When Ba4SSe3 (space group P4/mmm) is calculated with GLLB-SC (remark: doubtful), the electron effective mass is 0.44 m_0.